BeI$_{4}$InK in P2$_{1}$/m / r2SCAN+rVV10 / avg. Bader charge (K): 0.84 e / avg. Bader charge (Be): 1.62 e / avg. Bader charge (In): 0.69 e / avg. Bader charge (I): -0.79 e
KZnNpSe3 in Cmcm, 237Np Mössbauer spectrum / r2SCAN+rVV10 / isomer shift at Np nuclei (NpAl$_{2}$ standard): 24 mm/s
Ba17Ca12 in I-43m / r2SCAN / ΔH$_{f}$: 0.0 eV per atom
GaNbTa$_{2}$ in P4/mmm / r2SCAN / ρλ along the worst axis: 17.2 ×10⁻¹⁶ Ω m²
C$_{14}$H$_{10}$ClNO$_{2}$ in P-1 / r2SCAN+rVV10 shifted to the HSE06 gap / n(589 nm) at 33° from c: 1.68 / RI at 589 nm (vibration direction 21° from b): 1.87 / refractive index at 589 nm in a direction 49° from the a axis: 1.96
HfRe$_{2}$ in P6$_{3}$/mmc / r2SCAN / intensity reflection coefficient at 450 nm: 54 % / intensity reflection coefficient at 550 nm: 63 % / intensity reflection coefficient at 633 nm: 66 % / intensity reflection coefficient at 650 nm: 65 %
orthorhombic F$_{3}$Y in Pnma / r2SCAN / K$_{0}$: 123 GPa
Ag$_{2}$CuS$_{4}$Sb in I-42m / r2SCAN / principal component of the electric field gradient at the antimony site: 1.01 ×10²¹ V/m² / electric field gradient asymmetry η at the antimony nucleus: 0.00 / magnitude of the Sb quadrupole coupling constant: 13.3 MHz / highest nuclear quadrupole resonance frequency of antimony: 3.98 MHz / principal component of the electric field gradient at the sulfur site: 17.4 ×10²¹ V/m² / electric field gradient asymmetry η at the sulfur nucleus: 0.28
Br$_{8}$K$_{3}$Tl$_{5}$ in R-3m / r2SCAN+rVV10 / volume: 36 Å^3/atom
V6PtSi in Pm-3 / r2SCAN / interband part of Im ε(ω) at a photon energy of 3 eV: 18 / interband part of Im ε(ω) at a photon energy of 5 eV: 9.7
EuZnAsH in P3m1 / r2SCAN / μ_Eu: 6.67 μ_B / μ_As: -0.03 μ_B
CoSn$_{3}$Sr in I4mm / r2SCAN / lightness (L*): 79 / CIELAB red-green coordinate a*: 5 / yellowness (b*): 5 / chroma C*: 7
GaTiZr$_{2}$ in P4/mmm / r2SCAN (remark: metallic, and in good metals electrons carry most of the heat) / κ$_{e}$ at room temperature (Wiedemann–Franz, PBEsol): 21 W/(m K) / K/G: 2.17 / v$_{l}$: 5.08 km/s / shear-wave speed c$_{s}$: 2.72 km/s / Debye velocity: 3.03 km/s / T$_{Debye}$: 335 K / κ$_{ph}$,min: 0.81 W/(m K)
BaAcAg4 in P6/mmm / r2SCAN / principal component of the electric field gradient at the barium site: -1.98 ×10²¹ V/m² / electric field gradient asymmetry η at the barium nucleus: 0.00 / magnitude of the Ba quadrupole coupling constant: 11.3 MHz / highest nuclear quadrupole resonance frequency of barium: 5.65 MHz / principal component of the electric field gradient at the actinium site: 12.5 ×10²¹ V/m² / electric field gradient asymmetry η at the actinium nucleus: 0.00
AuMgMn$_{2}$N in P4/mmm / r2SCAN / unsigned on-site spin magnetic moment (Mn, w/ SOC): 3.39 μ_B
AlRhZr$_{2}$ in Amm2 / r2SCAN / principal component of the electric field gradient at the rhodium site: 7.11 ×10²¹ V/m² / electric field gradient asymmetry η at the rhodium nucleus: 0.10 / principal component of the electric field gradient at the aluminum site: 2.08 ×10²¹ V/m² / electric field gradient asymmetry η at the aluminum nucleus: 0.33 / magnitude of the Al quadrupole coupling constant: 7.39 MHz / highest nuclear quadrupole resonance frequency of aluminum: 2.17 MHz